Compound & Symmetry & System & Functional & Remark & Result \\
\hline
In-Ga-Zn oxide (amorphous, 3:2:1 metal atomic ratio) & - & O atom (bonded to 1 Ga and 2 Zn at 1.82 to 2.10 Å), defect-free, melt-quenched sample 3 & r2SCAN with semicore states & such values missed their lab check; a learned potential made the glass & quadrupole coupling C_Q of ¹⁷O 4.36 MHz \\
amorphous In-Ga oxide (In:Ga = 1:5) & - & O atom (neighbours Ga at 1.78 Å (which has 4 O), Ga at 1.78 Å (4 O)), defect-free, quenched sample 6, 1 eV broadening, energy scale calibrated to ZnO's measured peak & r2SCAN with a full core hole & such values missed their lab check; a learned potential made the glass & onset of the O K-edge absorption (where the cross-section reaches 0.25 Mb) 531.53 eV; centroid of the O K-edge absorption (over 528 to 548 eV) 538.33 eV; peak energy of the O K-edge absorption (1st of 3 peaks) 534.1 eV; peak energy of the O K-edge absorption (2nd of 3 peaks) 536.5 eV; peak energy of the O K-edge absorption (3rd of 3 peaks) 540.9 eV \\
Si-doped rocksalt ZnO with Si on 4.17% of cation sites and charge-compensating cation vacancies on 4.17% & - & fully relaxed, single Zn$_{44}$Si$_2$O$_{48}$ SQS & PBEsol & not checked against measurements & lattice constant a 4.250 Å \\
hafnium zirconate & #7 & substitutional Si impurity at the Hf site (SiHf), μ$_{tot}$(q = 0) = 0 μB, μ$_{tot}$(q = -1) = 1 μB, q = 0 in a metastable atomic configuration & HISS & this method missed its lab check & transition level above valence band (0/-1) 5.50 eV; transition level below conduction band (0/-1) 0.99 eV \\
SiO$_2$ layer on Si$_{0.75}$Ge$_{0.25}$(110) strained to match silicon in-plane & - & Si dangling bond (backed by three Si, a centre of the Pb family) near the interface, 0.9 Å into the Si0.75Ge0.25 from interface 1, total charge 0, reaction: Si• + H2 → Si-H + H & HSE06 & one path at one site in one model; this method missed its lab check & reaction energy from separated reactants to separated products 1.10 eV \\
O(ads) on the (Co,Si)-terminated (110) face of CoSi$_2$ & - & least strongly bound atom of the O adlayer (9.9 nm⁻², 8 per cell), lowest-energy site, other adatoms remaining on the surface & rev-vdW-DF2 & - & vibrational frequency of O in the fixed host (lowest of three modes) 214 cm⁻¹; vibrational frequency of O in the fixed host (middle of three modes) 610 cm⁻¹; vibrational frequency of O in the fixed host (highest of three modes) 623 cm⁻¹ \\
a-Ga-Zn-O (cation ratio Ga:Zn = 1:1) & - & Ga atom (bonded to 4 O; 3.84 Å from the defect) at an O vacancy holding one H (charge +1; as H on metal; the missing O was bonded to 1 Ga and 2 Zn; nearest metals Ga at 1.7 Å, Zn at 2.0 Å, Zn at 2.2 Å, Zn at 2.9 Å and Zn at 3.8 Å) & r2SCAN & such values missed their lab check; a learned potential made the glass & quadrupole coupling C_Q of ⁷¹Ga -14.0 MHz; field-gradient asymmetry η 0.79 \\
a-Ga-Zn-O (cation ratio Ga:Zn = 5:1) & - & Ga atom (bonded to 5 O; to 4 O without the defect; 2.32 Å from the defect) at interstitial H (charge +1; as a hydroxyl; nearest metals Ga at 2.3 Å, Ga at 2.3 Å, Ga at 2.5 Å, Ga at 3.3 Å and Ga at 3.3 Å) & r2SCAN & not checked against measurements; a learned potential made the glass; without the cell's charged background, about 0.2 eV higher per unit of positive charge; with the core hole its sign may differ & initial-state Ga 1s binding-energy shift (relative to its element's mean in the defect-free film) 0.18 eV; initial-state Ga 1s binding-energy shift (relative to the same atom without the defect) 0.36 eV \\
product adduct in the gas-phase ligand-exchange reaction of MoF$_6$ with Ga(CH$_3$)$_3$ to give Mo(CH$_3$)F$_5$ and Ga(CH$_3$)$_2$F & - & spin singlet & ωB97X-D3(BJ) & - & Ga-F distance (bond that the reaction forms) 1.96 Å; Ga-F Mayer bond order (bond that the reaction forms) 0.40 \\
Co(acac)3 adsorbed on Co/Si-terminated CoSi(100) precovered with 10.2 H per nm² & - & 1.56 nm² cell, acac: acetylacetonate & optB88-vdW//rev-vdW-DF2 & the same calculation in rev-vdW-DF2 missed its lab check on clean surfaces; it binds differently on the clean surface & change in adsorption energy from the clean surface (positive if weaker) 1.39 eV \\
fluorinated wurtzite ZnO(10-10), with 11.9 F per nm² & - & surface Zn atom (bonded to 2 F and O, and to Cl of the adsorbate; 1.2 Å below the adsorbate-free surface's top heavy atom) beside reacted ZrCl4 (split into Cl3F2Zr (with F2 from the slab, on O and Zn) and Cl (on Zn)), coverage 0.75 per nm² & r2SCAN ΔSCF on r2SCAN+rVV10 geometries & its lab check passed, but had no case like this; the surface is metastable, as it has a lower form; its calibration, in a metal, may not carry over; other products may be lower & core-level Zn 2p3/2 binding energy (from the vacuum level of the adsorbate-free surface, calibrated to one measured line) 1028.70 eV \\
copper & #225 & randomly distributed substitutional Ga on Cu sites, c = 2.9/100 per lattice site & LDA on PBEsol geometries & - & density of states at the Fermi level 0.29 states/(eV atom) \\
hydroxylated α-Al$_2$O$_3$(0001) termination with 15.3 μ-OH/nm² & - & C atom (in C4H12N2Sb; bonded to 3 H and N; one of 4 alike) of the adsorbed product of the step O-H* + Sb(NMe2)3 → O-Sb(NMe2)2* + HNMe2, surface concentration Γ = 0.73 nm⁻² & r2SCAN on r2SCAN+rVV10 geometries & the product may have lower forms & Bader charge of C (ground state) 0.35 e; range of the initial-state C 1s shifts over the like atoms (highest less lowest) 0.30 eV \\
tetragonal (P42/nmc) ZrO2 with La on 6.25% of the cation sites and Cl on 3.12% of the anion sites & - & stress-free, one quasi-random Zr30La2O62Cl2 cell & PBEsol & not checked against measurements; the tetragonal cell is distorted, and is tetragonal only on average & mean optical permittivity 5.50 \\
bare Ni(111) substrate & - & ordered monolayer of the phosphonic acid C12H11O3P (R-PO(OH)2 → RPO3H* + ½ H2, R = biphenyl-4-yl) & rev-vdW-DF2 & not checked against measurements; a small difference, which magnifies errors & reaction energy per added molecule (on going from 3.21 to 3.85 per nm², negative if favourable) -2.3 eV; reaction energy per added molecule (on going from 3.85 to 4.81 per nm², negative if favourable) -1.7 eV \\
an intermediate of the gas-phase silylation PtCl2(CO)2 + SiHCl3 → Pt(SiCl3)Cl(CO)2 + HCl & - & singlet, whose only reacting bonds are the old Pt-Cl and the new Pt-Si & ωB97X-D3(BJ) & - & Pt-Cl distance (bond that the reaction breaks) 2.30 Å; Pt-Cl Mayer bond order (bond that the reaction breaks) 0.77; H-Si distance (bond that the reaction breaks) 2.64 Å; H-Si Mayer bond order (bond that the reaction breaks) 0.05; Pt-Si distance (bond that the reaction forms) 2.33 Å; Pt-Si Mayer bond order (bond that the reaction forms) 0.78 \\
aqueous Si-O scission with HF as the etching species (SiF$_3$-OSi(OH)$_3$ cluster for SiO$_2$) & - & associative path, 1 extra explicit water, 1 M etchant & ωB97M-V/SMD//B3LYP-D4 & this method missed its lab check; rough, as its top isn't a saddle & Gibbs energy barrier at 25 °C (largest rise from the reactants or any minimum reached first) 36.9 kJ/mol; log10 of the Eyring rate per bond in s⁻¹ (25 °C, 1 mol/L of etchant) 6.3; log10 of the second-order Eyring rate constant per bond in L mol⁻¹ s⁻¹ (25 °C, dilute limit) 6.3 \\
elementary step CH$_3$CH$_2$OH* ⟶ CH$_2$CH$_2$OH* + H* on an Ir(111) surface precovered with hexafluoroacetylacetonate at 1.9 nm⁻² & - & 1.61 nm² cell, hfac: hexafluoroacetylacetonate & harmonic transition-state theory on RPBE//rev-vdW-DF2 & any barrier to entering the layer is left out & log10 of the reaction probability per collision from the gas (300 °C, if the layer doesn't block it) -15.9 \\
polar orthorhombic (Pca21) ZrO2 with La on 12.5% of the cation sites and W on 6.25% of the cation sites & - & stress-free, one quasi-random Zr26La4W2O64 cell & r2SCAN+rVV10 & - & effective coordination number of O 3.1; mean bond length of O 2.129 Å \\
hydrogen-passivated Ge(100)-2×1 surface with one hydrogen atom on each dimer atom & - & etch step (*Ge)2(*GeH)Ge(NH2) + HCl(g) → (*Ge)2GeCl(NH2) + *GeH2 (HCl breaking the Ge-Ge dimer bond), 1.28 nm² slab model & rev-vdW-DF2//r2SCAN+rVV10 & r2SCAN+rVV10 missed its lab check on barriers; a higher saddle may lie on the way; a proton is already shared or passed in the adsorbed state & activation barrier (from the adsorbed state) 1.69 eV \\
amorphous GeO2 & - & one Ar atom, at one cell's bottleneck, in a ring of 7 Ge and 7 O atoms, centred 2.36 Å from the nearest atom of the undisturbed glass, closest contact Ar to O 2.77 Å, at the transition state & r2SCAN+rVV10 & a learned potential made the glass & Bader charge of Ar -0.01 e; largest displacement of an atom of the glass 0.53 Å; strain energy of the glass 0.35 eV \\
In-Ga-Zn oxide (amorphous, 1:4:1 metal atomic ratio) & - & Ga atom (bonded to 5 O; 3.88 Å from the defect) at an O vacancy holding one H (charge +1; as H on metal; the missing O was bonded to 1 In, 1 Ga and 2 Zn; nearest metals Zn at 1.9 Å, Zn at 1.9 Å, In at 2.2 Å, Ga at 2.5 Å and Ga at 3.6 Å) & HSE06 on r2SCAN geometries & such values missed their lab check; a learned potential made the glass; the sign means little, as η is near 1 & quadrupole coupling C_Q of ⁷¹Ga 13.9 MHz \\
non-crystalline ZrF$_4$ & - & reaction ZrBr* + F* + SiBr4(g) → ZrBr2* + SiFBr3(g) at a top Zr atom (originally bonded to 6 F), A = 1.39 nm² per surface cell & ωB97M-V//r2SCAN+rVV10 & not checked against measurements; one site of one small amorphous model & reaction energy of the ligand's uptake 0.14 eV \\
bare Ag(111) substrate & - & ordered monolayer of the phosphonic acid C4H11O3P (R-PO(OH)2 → RPO3* + H2, R = butyl), areal density 4.63 nm⁻², 1-molecule supercell & rev-vdW-DF2 & this kind of calculation missed its lab check; such tilts were far too large & tilt of the tails from the surface normal 43 degrees \\